First-principles data

BiH2LuO2S2 (Pm) was studied in DFT-HSE06, where its mean atomic volume equals 16.2 Å³ per atom.

Within DFT-r2SCAN, Hf2O (P-3m1) is found to have a density of electronic states g(E) within roughly 0.2 eV on either side of the Fermi level of 0.213 states/eV per atom and a ⟨vF⟩ of 7.140 10⁵ m/s.

Within DFT-r2SCAN, MoZn (I4/mmm) (+1% biaxial strain in the (100) plane) is found to have a mean atomic volume of 15.0 Å³ per atom.

Within rVV10, C16H22Br6F2N2Si (P-1) (remark: without LO-TO splitting) is found to have a highest phonon wavenumber at q = 0 (without LO–TO splitting) of 3168 cm^-1.

Li3MgRu4Zn4 (Cm) was studied in DFT-HSE06, where its density of electronic states g(E) within roughly 0.4 eV on either side of the Fermi level equals 0.315 states/eV per atom.

Within r2SCAN+rVV10, CsF3Yb (Pm-3m) is found to have a mean atomic volume of 17.1 Å³ per atom.

Within DFT-HSE06, ordered Li3Ba2Ta0.5Nb0.5N4 (C2) is found to have a threshold energy for strong absorption (10 per micrometer) of 3.817 eV, a power reflection coefficient at 589 nm of 18.80 %, a n at 589 nm of 2.531, an absorption index k at 589 nm of 0.000, a n at 193 nm of 2.577 and an absorption index k at 193 nm of 1.797.

Within optB88-vdW+U, Mg2Nb2O8Sr (R3m) is found to have a theoretical Eg (direct) of 3.773 eV.